PET-MAD-S 1.6 (machine-learned potential) run on Ga2InAsSb2 in I-4m2 finished: shear modulus (Hill average) = 27.71 GPa, Young's modulus (Hill average) = 70.15 GPa, elastic constant C11 = 91.54 GPa, elastic constant C12 = 20.45 GPa, elastic constant C13 = 37.23 GPa, elastic constant C33 = 76.26 GPa
PET-OMat-S (machine-learned potential) run on B2 AuCd in Pm-3m finished: shear modulus (Hill average) = 11.10 GPa, Young's modulus (Hill average) = 31.95 GPa, elastic constant C11 = 88.17 GPa, elastic constant C12 = 86.45 GPa, elastic constant C44 = 32.98 GPa, Poisson's ratio (Hill average) = 0.439; vs measured: C11 = 90.3 GPa (bcc, ordered, single crystal), C12 = 82.9 GPa (bcc, ordered, single crystal), C44 = 43.9 GPa (bcc, ordered, single crystal)
GFN1-xTB (tight binding) run on Ga3P2As in Imm2 finished: shear modulus (Hill average) = 35.71 GPa, Young's modulus (Hill average) = 90.51 GPa, Poisson's ratio (Hill average) = 0.267, Vickers hardness (empirical estimate) = 5.392 GPa, longitudinal speed of sound in a polycrystal = 5.188 km/s, transverse speed of sound in a polycrystal = 2.923 km/s
PET-OMat-S (machine-learned potential) run on CaBaSb4 in Pm finished: shear modulus (Hill average) = 17.55 GPa, Young's modulus (Hill average) = 44.38 GPa